We ran rVV10 on SnGe2Sb6S3Te9 (space group Cm, no. 8) and found that its energy of mixing ΔE_mix (reference states: GeSb2STe3 and SnSb2STe3, both in space group R3m) is 0.020 meV per atom.